scalar-relativistic r²SCAN gives an isolated pair of neutral Ne and Bi atoms (lowest electronic state found, head-on collision, by centre-of-mass energy) (remark: not checked against measurements; lacks spin-orbit coupling, which matters here) a distance of closest approach (at 1 eV) of 2.333 Å, a distance of closest approach (at 3 eV) of 1.975 Å, a distance of closest approach (at 10 eV) of 1.577 Å, a distance of closest approach (at 30 eV) of 1.300 Å and a distance of closest approach (at 100 eV) of 1.025 Å.
PBE0-D3(BJ)//ωB97X-D3(BJ) gives the dissociative attachment of a free electron to TeH(NCO) (gas phase, products Te(NCO)⁻ and H) (remark: not checked against measurements) a thermochemical threshold energy at 0 K of 0.10 eV.
PBEsol gives Pt adatom on Pt(1 ML)/W(110), pseudomorphic (remark: the same calculation in r2SCAN+rVV10 missed its lab check on metal adatoms; the added element's arrangement is assumed) an adsorption energy from the free atom (negative if bound) of -5.124 eV.
RPBE on r²SCAN+rVV10 geometries predicts that an MFM capacitor at V = 0 (film: Pca21 Hf₀.₅Zr₀.₅O₂ (111), both electrodes: Ru (0001)) (6 cation planes thick, ordered alloy, hcp Ru strained to fit the film, abrupt single-domain model, polarization counted from cubic fluorite, with 1/2 O removed for each outermost cation at its top interface, polarized toward the top interface) (remark: not checked against measurements) has a shift of the top interface's electron barrier from the stoichiometric interface's of -0.40 eV.
HSE06 on r²SCAN+rVV10 geometries gives an unsupported (101) nanosheet comprising 4 cationic layers of orthorhombic Pca21-HfO₂ (polar axis [001], no adsorbates) (remark: not checked against measurements; includes the effect of the field from its faces' net charge) an excess energy per surface area (mean of both faces, relative to the crystal) of 1.785 J/m² and an energy relative to the bulk monoclinic (P21/c) phase of 1086.3 meV per cation.
ωB97M-V//ωB97X-D3(BJ) gives the reaction RuBr₂(g) + e⁻ → RuBr⁺(g) + Br⁻(g) + e⁻ (remark: not checked against measurements) a thermochemical threshold energy at 0 K of 8.10 eV.
RPBE//rev-vdW-DF2 predicts that the reaction Al(C2H5)(EtCp)* → Al(EtCp)* + C2H5* on Al/Ir-terminated IrAl(110) (remark: a much lower path may exist; no saddle was found on the path) has an energy of the proposed path's top above the adsorbed reactant of 0.83 eV.
optB86b-vdW on r²SCAN geometries gives interstitial Pt in HfN [Fm-3m] (remark: not checked against measurements; it pushes an atom of N off its site) a solution energy (against bulk Pt) of 8.75 eV.
r²SCAN-D4/SMD//B3LYP-D4 with 12 explicit outer waters gives the aqueous equilibrium [Co(C3H4N2)(H2O)5]³⁺ ⇌ [Co(C3H3N2)(H2O)5]²⁺ + H⁺ (ligand, in any protonation state: imidazole) (remark: the same calculation in ωB97M-V/SMD missed its lab check; the method's mean absolute error on like measurements is 2.6 log units; a ligand is largely a radical, so the oxidation state is only formal; a species may have a lower form) a pKa at 25 °C of -3.6.
r²SCAN+rVV10 predicts that the reaction Si-O + H2O → Si-OH + H-O of one molecule with one Si-O bond in amorphous silicon oxycarbide with 9% C and no H (modelled as Si42C10O64) (at one 1.67 Å bond picked for a low transition state, with the attacked Si bonded to 4 O, and the leaving O to 2 Si at an angle of 133° to the bond, before the molecule comes) (remark: the glass is a bond-switching model) has a Bader charge of the attacked Si of 3.26 e and a Bader charge of the leaving O of -1.61 e.
r²SCAN + Boltzmann transport with a constant relaxation time gives Ca₂Ni₃Ge₂ [Pmma] (r2SCAN-relaxed structure, b < c < a) (remark: this method missed its lab check on Hall coefficients for a constant mean free path; so anisotropic that a polycrystal's value can lie far from the mean) an ordinary weak-field Hall coefficient at 295 K (negative if electron-like) (field along a) of -1.17 ×10⁻¹⁰ m³/C, an ordinary weak-field Hall coefficient at 295 K (negative if electron-like) (field along b) of 3.05 ×10⁻¹⁰ m³/C, an ordinary weak-field Hall coefficient at 295 K (negative if electron-like) (field along c) of 3.57 ×10⁻¹⁰ m³/C and an ordinary weak-field Hall coefficient at 295 K (negative if electron-like) (averaged over directions) of 1.82 ×10⁻¹⁰ m³/C.
scalar-relativistic LDA predicts that a pair of neutral F and Cs atoms in vacuum (lowest electronic state found, relative to the separated-atom limit) (remark: not checked against measurements) has an interaction energy (0.2 Å apart) of 8845.1 eV, an interaction energy (0.25 Å apart) of 5442.4 eV, an interaction energy (0.3 Å apart) of 3600.9 eV, an interaction energy (0.35 Å apart) of 2509.0 eV, an interaction energy (0.4 Å apart) of 1789.8 eV and an interaction energy (0.45 Å apart) of 1292.5 eV.
r²SCAN+rVV10 on rescaled rev-vdW-DF2 geometries predicts that a single Ga_Ir defect on a site 4.6 Å under the stepped (211) surface of Ir (remark: the same calculation in rev-vdW-DF2 missed its lab check on pure metals) has a substitution energy (Ga taken from gaseous GaH3 minus 3/2 H2, Ir returned to solid Ir) of -1.88 eV.
r²SCAN gives interstitial Zn in diamond cubic Si [Fd-3m] (remark: may be far off, from a poor partition) a Bader charge of the Zn atom (defect charge +2) of 0.58 e, a Bader charge of the Zn atom (defect charge +1) of 0.36 e and a Bader charge of the Zn atom (defect charge 0) of 0.16 e.
r²SCAN gives polar orthorhombic ZrO₂ (space group 29) with cation-site Ba at 3.12% and compensating O vacancies on 1.56% of the O sublattice ((111) film, 0% biaxial strain, Zr₃₁BaO₆₃ SQS cell, homogeneous polarization switching via Pbcm with O crossing the cation planes) (remark: not checked against measurements) a switching barrier of 136.9 meV per formula unit, an energy of the reversed state relative to the start, with the dopants left in place of -0.1 meV per formula unit and a spontaneous polarization (half the charge switched along c) of 64.8 μC/cm².
PBE0-D3(BJ) gives the gas-phase reaction Ti(nPr)(OMe)3 → TiH(OMe)3 + propene a magnitude of the transition state's imaginary frequency of 314 cm-1, a C-H distance in the transition state (breaking bond) of 1.785 Å, a Ti-C distance in the transition state (breaking bond) of 2.403 Å and a Ti-H distance in the transition state (forming bond) of 1.732 Å.
HISS gives an O vacancy with added 2 F near the interface of Al2O3 on Al0.25Ga0.75N(0001) (a-Al₂O₃/Al₀.₂₅Ga₀.₇₅N(0001̄) N-face, interface 2, 1.1 Å into the a-Al₂O₃) (remark: one site in one model; a nearby site is lower; a lower state of another sort isn't counted; a lower structure may be missing; not checked against measurements) a binding energy (positive if bound) relative to 2 free F atoms (Fermi level at the VBM of Al0.25Ga0.75N) of 6.56 eV.
r²SCAN+rVV10 gives the reaction O-H* + ZrCp(NMe2)3 → O-Zr(C5H5)(NMe2)2* + HNMe2 (first ligand exchange) on hydroxylated wurtzite ZnO(0001) (5.6 bridging OH nm⁻²) (periodic surface cell, 1.08 nm²) (remark: the polar slab has an unscreened field) a zero-point correction to the adsorption energy before reaction of 0.05 eV.
r²SCAN+rVV10 predicts that the reaction BH3(g) → BH2* + H* (dissociative adsorption) at the two atoms of one dimer (bare Si and bare Si) on clean Si(001)-2×1 with one Ge atom just underneath the site (periodic surface cell, 2.36 nm²) has a B-Si distance at the transition state (a bond that the reaction forms) of 1.97 Å, a H-Si distance at the transition state (a bond that the reaction forms) of 1.53 Å, a B-H distance at the transition state (a bond that the reaction breaks) of 1.91 Å and a lower bound on the transition state's imaginary frequency of 290 cm-1.
r²SCAN ΔSCF gives interstitial C in sapphire (alumina) (charge 0, atom: C with 1 O at 1.31 Å and 2 Al at 1.91 to 1.96 Å, part of the defect) (remark: such values missed their lab check) an initial-state part of the C 1s shift (relative to C on Al's site at charge +1) of -7.08 eV.
r²SCAN+rVV10 predicts that B(OEt)3 adsorbed on α-cristobalite SiO2(101) with 4.9 single silanols per nm² (coverage 0.61 per nm², intact) (remark: this method missed its lab check) has an adsorption energy (negative if bound) of -1.05 eV.
r²SCAN+rVV10 predicts that an antiparallel bilayer of GaS in AbbA BaaB stacking (stacking listed bottom to top, anions in uppercase) (remark: not checked against measurements) has a calculated band gap of 2.37 eV.
transition-state theory on HSE06-D3(BJ)//r²SCAN+rVV10 predicts that the reaction [C5H7O2]* + Ru(dmbd)(CO)3 → [C5H7O2]Ru(dmbd)(CO)2* + CO (Ru(dmbd)(CO)3 = tricarbonyl(2,3-dimethylbutadiene)ruthenium) at a full inhibitor layer of acetylacetone (enol) (bound by Hacac + NH2* → C5H7O2* + NH3; 3.4 per nm²), less one molecule per cell, on amorphous Si3N4 with 4.3 NH2 and 4.3 NH per nm² (1.16 nm² cell, gas at 10 Pa) (remark: not checked against measurements; an unconfirmed saddle; its edge-sharing tetrahedra may be unusually reactive; one patch of a glass that a learned potential made; the slab has a lower form; with estimated vibrations) has a log10 of the net rate per site in s⁻¹, ignoring competing reactions (150 °C) of -15.4, a log10 of the net rate per site in s⁻¹, ignoring competing reactions (250 °C) of -12.5 and a log10 of the net rate per site in s⁻¹, ignoring competing reactions (350 °C) of -10.5.
r²SCAN gives amorphous indium gallium oxide (2:1 In:Ga) with one O replaced by N (originally four-coordinate O site, 1.85 Å to Ga, 2.17 Å to In, 2.18 Å to In, 2.23 Å to Ga) (remark: a learned potential made the glass; not checked against measurements, and a related check on crystals missed; the RPA puts such levels lower in energy; one site in one model) a transition level below conduction band (+1/-1) of 0.48 eV.
PBEsol on r²SCAN geometries gives one impact of a neutral 56 eV Ar atom on C(0001) (graphite) (incident along the normal, aimed at a point 0.1 Å from the highest C atom, on a line that passes 0.10 Å from C at the top and 1.36 Å from C at the top, slab at 0 K, at the moment of the greatest force on the projectile) (remark: not checked against measurements; one trajectory, not a mean) a potential energy (relative to the slab at rest and the projectile far away) of 22.82 eV.
r²SCAN+rVV10 predicts that NF₃ on Mo(110) precovered with 0.5 ML O in threefold hollow sites, (2×1) cell (associative (non-dissociative) adsorption at 0.89 nm⁻²) (remark: not checked against measurements; at best metastable, as a reacted form is lower in r2SCAN+rVV10) has an adsorption energy (negative if bound) of -0.32 eV.
LAK on r²SCAN geometries predicts that an O atom (neighbours Zn at 1.95 Å (which has 4 O), Zn at 2.06 Å (4 O), In at 2.19 Å (5 O), In at 2.23 Å (6 O); 2.4 Å from the defect) at interstitial H (charge 0; as H on metal; nearest metals Zn at 1.8 Å, In at 2.3 Å, In at 2.8 Å, Zn at 3.0 Å and Ga at 3.1 Å) in amorphous mixed oxide of indium, gallium and zinc in the atomic proportions 3:1:2 (remark: a learned potential made the glass; the structure isn't a minimum in HSE06; this form is never the stable one in HSE06) has a net s spin on the atom (in its PAW sphere) of 0.005 electrons and a net p spin on the atom (in its PAW sphere) of 0.072 electrons.
r²SCAN+SOC + Boltzmann transport with a constant mean free path gives Mg3Ru2 [P4132] (r2SCAN structure) (remark: not checked against measurements) a transverse orbital magnetoresistance Δρ/ρ (averaged over three axes, with field times mean free path at 100 T nm) of 1.4 %, a transverse orbital magnetoresistance Δρ/ρ (averaged over three axes, with field times mean free path at 1000 T nm) of 43 %, a longitudinal orbital magnetoresistance Δρ/ρ (averaged over three axes, with field times mean free path at 100 T nm) of 0.52 % and a longitudinal orbital magnetoresistance Δρ/ρ (averaged over three axes, with field times mean free path at 1000 T nm) of 9.8 %.
LAK on r²SCAN geometries gives a Zn atom (neighbours O at 1.93, 1.94 and 2.04 Å; nearest metal Zn at 2.71 Å; 1.97 Å from the defect) at an O vacancy (charge +1; the missing O was bonded to 4 Zn; nearest metals Zn at 1.8 Å, Zn at 2.0 Å, Zn at 2.2 Å, Zn at 2.7 Å and Zn at 3.6 Å) in amorphous gallium-zinc oxide (1:5 Ga:Zn) (remark: a learned potential made the glass; this form is never the stable one in HSE06) a net s spin on the atom (in its PAW sphere) of 0.041 electrons, a net p spin on the atom (in its PAW sphere) of 0.051 electrons and a net d spin on the atom (in its PAW sphere) of 0.008 electrons.
HSE06 on r²SCAN+rVV10 geometries gives PbZrO₃ in the hexagonal 4H structure (stress-free, space group Cc) (remark: not checked against measurements; the 4H hexagonal cell's phonons weren't tested) a calculated band gap of 4.47 eV.
HSE06 on r²SCAN geometries predicts that an O atom (neighbours Zn at 2.03 Å (which has 4 O), In at 2.14 Å (5 O), In at 2.15 Å (6 O), In at 2.26 Å (4 O); 3.28 Å from the defect) at an O vacancy holding one H (charge 0; as H on metal; the missing O was bonded to 2 In, 1 Ga and 1 Zn; nearest metals In at 1.7 Å, Zn at 1.9 Å, Ga at 2.5 Å, In at 2.7 Å and Zn at 3.9 Å) in amorphous mixed oxide of indium, gallium and zinc in the atomic proportions 1:2:1 (remark: a learned potential made the glass; this form is never the stable one in HSE06) has a net s spin on the atom (in its PAW sphere) of 0.007 electrons and a net p spin on the atom (in its PAW sphere) of 0.050 electrons.
PBEsol ΔSCF on r²SCAN+rVV10 geometries gives a Si atom (bonded to 2 H, and to Co and Si of the surface) of intact adsorbed SiH2 on pristine CoSi₂(111) terminated by a complete Si–Co–Si triple layer (coverage 0.91 × 10¹⁴ cm⁻²) (remark: its lab check passed, but had no case like this) a core-level Si 2p3/2 binding energy (from the Fermi level, calibrated to one measured line) of 99.38 eV and a core-level Si 2p3/2 binding-energy shift (relative to the substrate's own line) of -0.20 eV.